{"formula": "Ca2MgPd3As4", "sg": "P-4m2", "case": "Au substituting for Pd (4-fold site), 1 in 12", "xc": "DFT (r2SCAN)", "mean density of states in a window of roughly ±0.4 eV centred on EF [states/eV per atom]": 0.343}
{"formula": "Hf5Ge3", "sg": "P6_3/mcm, no. 193", "case": "W on the Hf site (8-fold site), 1 in 20", "xc": "r²SCAN+rVV10+SOC", "mean density of states in a window of roughly ±0.4 eV centred on EF [states/eV per atom]": 0.485}
{"formula": "Ge10Si5C", "sg": "Pm, no. 6", "case": "P on the Ge site (site 3 of 10), 1 in 20", "xc": "GFN1-xTB (tight binding)", "mean density of states in a window of roughly ±0.4 eV centred on EF [states/eV per atom]": 0.165}
{"formula": "Co2Cu2Al3", "sg": "I4mm, no. 107", "case": "neutral antisite Cu on the Al sublattice (next to 5 Al, 5 Co and 4 Cu), 35-atom cell", "xc": "DFT (PBEsol)", "mean density of states in a window of roughly ±0.4 eV centred on EF [states/eV per atom]": 0.523, "total spin magnetic moment of the cell [μB]": 0.000, "largest on-site spin moment [μB]": 0.000}
{"formula": "ScCuGa2", "sg": "P4/mmm, no. 123", "case": "Nb on the Sc site, 1 in 8", "xc": "hybrid DFT (HSE06)", "mean density of states in a window of roughly ±0.4 eV centred on EF [states/eV per atom]": 0.369}
{"formula": "Ca3InNSb2", "sg": "Immm, no. 71", "xc": "mBEEF", "mean density of states in a window of roughly ±0.4 eV centred on EF [states/eV per atom]": 0.143}
{"formula": "Bi4P4TeS3", "sg": "Pm, no. 6", "xc": "DFT (r2SCAN)", "mean density of states in a window of roughly ±0.4 eV centred on EF [states/eV per atom]": 0.098}
{"formula": "YScAgCu", "sg": "P4mm, no. 99", "case": "neutral Sc vacancy, 32-atom cell", "xc": "SG4", "mean density of states in a window of roughly ±0.4 eV centred on EF [states/eV per atom]": 0.823}
{"formula": "CuGe2P3", "sg": "Imm2, no. 44", "case": "neutral interstitial O atom, 30-atom cell", "xc": "DFT (PBEsol)", "mean density of states in a window of roughly ±0.4 eV centred on EF [states/eV per atom]": 0.114}
{"formula": "MoRhPt", "sg": "I4mm, no. 107", "case": "neutral Pt vacancy, 27-atom cell", "xc": "DFT (r2SCAN)", "mean density of states in a window of roughly ±0.4 eV centred on EF [states/eV per atom]": 0.785}
{"formula": "SrNiSiN", "sg": "P4/nmm, no. 129", "case": "C on the N site, 1 in 8", "xc": "DFT (r2SCAN)", "mean density of states in a window of roughly ±0.4 eV centred on EF [states/eV per atom]": 0.340}
{"formula": "Hf5TiN6", "sg": "P-6m2, no. 187", "xc": "mBEEF", "mean density of states in a window of roughly ±0.4 eV centred on EF [states/eV per atom]": 0.245}
{"formula": "ScAgGa", "sg": "P31m, no. 157", "case": "Cu on the Ag site (next to 3 Ga and 6 Sc), 1 in 9", "xc": "r²SCAN+SOC", "mean density of states in a window of roughly ±0.4 eV centred on EF [states/eV per atom]": 0.422}
{"formula": "Pt5Se8Te2", "sg": "P3m1", "case": "I substituting for Se (site 2 of 8), 1 in 32", "xc": "r²SCAN+D3(BJ)", "mean density of states in a window of roughly ±0.4 eV centred on EF [states/eV per atom]": 0.325}
{"formula": "Ca3Cd4", "sg": "Immm, no. 71", "xc": "r²SCAN+D4", "mean density of states in a window of roughly ±0.4 eV centred on EF [states/eV per atom]": 0.609}
{"formula": "La2PdNi3As4", "sg": "P-4m2, no. 115", "case": "neutral antisite As on the Ni sublattice (4-fold site), 30-atom cell", "xc": "r²SCAN+rVV10", "mean density of states in a window of roughly ±0.4 eV centred on EF [states/eV per atom]": 0.402}
{"formula": "BaAgZn2", "sg": "R-3m", "case": "neutral Zn-on-Ag antisite, 32-atom cell", "xc": "hybrid DFT (HSE06)", "mean density of states in a window of roughly ±0.4 eV centred on EF [states/eV per atom]": 0.543}
{"formula": "CaCuAs", "sg": "P-6m2, no. 187", "case": "neutral As vacancy, 24-atom cell", "xc": "r²SCAN+D3(BJ)", "mean density of states in a window of roughly ±0.4 eV centred on EF [states/eV per atom]": 0.271}
{"formula": "VHf2Se6", "sg": "P-31m, no. 162", "xc": "DFT-LDA", "mean density of states in a window of roughly ±0.4 eV centred on EF [states/eV per atom]": 0.478, "spin polarization P close to the Fermi level [%]": 66.73, "largest on-site spin moment [μB]": 1.164}
{"formula": "B3N2As", "sg": "P3m1", "case": "Te substituting for As (site 2 of 2), 1 in 8", "xc": "r²SCAN+SOC", "remark": "doubtful", "mean density of states in a window of roughly ±0.4 eV centred on EF [states/eV per atom]": 0.155}
{"formula": "Ti5Zn2Ga5", "sg": "C2/m, no. 12", "case": "neutral Zn vacancy, 36-atom cell", "xc": "optPBE-vdW", "mean density of states in a window of roughly ±0.4 eV centred on EF [states/eV per atom]": 0.690}
{"formula": "CaTi2O4", "sg": "Cmcm, no. 63", "case": "Se on the O site (next to 2 Ca and 3 Ti), 1 in 24", "xc": "DFT-LDA", "mean density of states in a window of roughly ±0.4 eV centred on EF [states/eV per atom]": 0.446}
{"formula": "Pt2GeSi2", "sg": "P-1, no. 2", "case": "neutral Si vacancy (4-fold site), 30-atom cell", "xc": "r²SCAN+D3(BJ)", "mean density of states in a window of roughly ±0.4 eV centred on EF [states/eV per atom]": 0.311}
{"formula": "Sc4PSe2S", "sg": "P2/m, no. 10", "case": "Cl on the S site, 1 in 4", "xc": "TASK", "mean density of states in a window of roughly ±0.4 eV centred on EF [states/eV per atom]": 0.446}